{"formula": "W3MoS8", "sg": "P-6m2", "case": "+1.2% uniaxial deformation along [0001]", "xc": "GFN1-xTB (tight binding)", "volume [Å³ per atom]": 17.3}
{"formula": "Sc2InGaN4", "sg": "Pmmm", "xc": "r²SCAN", "volume [Å³ per atom]": 11.3}
{"formula": "Pb3Zr2TiO9", "sg": "Amm2", "case": "at 4 GPa", "xc": "GGA-PBE", "volume [Å³ per atom]": 13.8}
{"formula": "YScAlN3", "sg": "C2/c", "xc": "GGA-PBEsol", "volume [Å³ per atom]": 11.5}